Q: What does r2SCAN on HSE06 geometries give for a missing O atom in θ-alumina [C2/m] (charge +1, spin 1/2, on the O site with 3 Al at a mean 1.83 Å, about Cs symmetry, nucleus: O with 3 Al at 1.74 to 1.89 Å, 1.74 Å from the atom with the most spin, mean of 2 alike) (remark: this charge is never the stable one)?
A: The quadrupole coupling eQVzz/h of ¹⁷O is 3.85 MHz and the net spin on the atom (in its Voronoi cell) is 0.039 electrons.

Q: What does r2SCAN on HSE06 geometries give for Cr replacing Zn in zinc oxide (charge +2, spin 1, about C3v symmetry, nucleus: O with 4 Zn at 1.94 to 1.99 Å, 3.79 Å from the atom with the most spin, mean of 6 alike)?
A: The quadrupole coupling eQVzz/h of ¹⁷O is 0.30 MHz and the net spin on the atom (in its Voronoi cell) is 0.001 electrons.

Task: estimate the r2SCAN on HSE06 geometries result for C on O's site in monoclinic HfO2 [P21/c] (charge +3, spin 1/2, on the O site with 3 Hf at a mean 2.08 Å, about C1 symmetry, nucleus: O with 1 C at 1.38 Å and 2 Hf at 2.20 Å, 1.38 Å from the atom with the most spin).
Answer: quadrupole coupling eQVzz/h of ¹⁷O -7.38 MHz and net spin on the atom (in its Voronoi cell) 0.105 electrons

Q: What does PBEsol on HSE06 geometries give for a vacancy of Sr next to interstitial H in tetragonal SrTiO3 [I4/mcm] (charge 0, spin 1/2, about C1 symmetry, nucleus: O with 2 Ti at 1.88 to 1.98 Å and 3 Sr at 2.61 to 2.78 Å, 2.77 Å from the atom with the most spin) (remark: this charge is never the stable one; some of the distortion may be the host's own; the sign means little, as η is near 1)?
A: The quadrupole coupling eQVzz/h of ¹⁷O is -0.87 MHz.

Q: What does r2SCAN on HSE06 geometries give for a Si–O defect pair (Si_{Ga}–O_{i}) in IGZO [P2/m] (Ga and Zn ordered in rows, charge 0, spin 1/2, about C1 symmetry, nucleus: O with 2 Ga at 1.86 to 2.10 Å and 2 Zn at 1.93 to 2.01 Å, 4.61 Å from the atom with the most spin) (remark: this charge is never the stable one)?
A: The quadrupole coupling eQVzz/h of ¹⁷O is -2.00 MHz and the net spin on the atom (in its Voronoi cell) is 0.027 electrons.

Q: What does r2SCAN on HSE06 geometries give for a Sn–O defect pair (Sn_{Si}–O_{i}) in α-quartz silica (charge +2, spin 1, about C1 symmetry, nucleus: O with 1 O at 1.22 Å, part of the defect and with the most spin)?
A: The quadrupole coupling eQVzz/h of ¹⁷O is -8.74 MHz and the net spin on the atom (in its Voronoi cell) is 1.137 electrons.

Task: estimate the r2SCAN on HSE06 geometries result for a missing Ti atom in rutile titanium dioxide (charge -1, spin 1/2, about C1 symmetry, nucleus: O with 3 Ti at 1.89 to 2.03 Å, 2.46 Å from the atom with the most spin) (remark: this charge is never the stable one; the state is in doubt; the sign means little, as η is near 1).
Answer: quadrupole coupling eQVzz/h of ¹⁷O -1.46 MHz

Task: estimate the r2SCAN on HSE06 geometries result for a native O interstitial in cubic yttrium oxide [Ia-3] (charge +1, spin 1/2, about C1 symmetry, nucleus: O with 1 O at 1.32 Å and 3 Y at 2.29 to 2.97 Å, part of the defect and with the most spin).
Answer: quadrupole coupling eQVzz/h of ¹⁷O 14.4 MHz and net spin on the atom (in its Voronoi cell) 0.478 electrons